{"compound": "isolated slab with 6 metal-atom layers built from bulk P21/c HfO2 in the (001) orientation", "system": "2×1 cell, bare, doped with 2 Gd for Hf and 1 O vacancy per 53 Å² cell, dopants in the second cation layer", "method": "one-shot HSE06 on r2SCAN+rVV10 orbitals and geometries", "remark": "the same calculation in r2SCAN+rVV10 missed its lab check; includes a move of the O vacancy to the surface; the doped film is only metastable with the dopants in the middle", "energy of segregation from the middle of the film (negative if exothermic) [eV per Gd]": -0.474}